Simulation summary

A free-standing [110] nanowire (d = 0.42 nm) of CoSi (P2$_{1}$3) (8 atoms/cell, cell formula Co$_{4}$Si$_{4}$, competing magnetic solution, m$_{max}$ = 1.52 μ_B, Σm_i = 4.69 μ_B) was studied in RPBE on rescaled r2SCAN geometries (remark: partly reconstructed from the ideal cut), where its ΔE per 8-atom cell with respect to the magnetic configuration with moments of up to 1.6 μB totalling 5.57 μB equals 0.015 eV.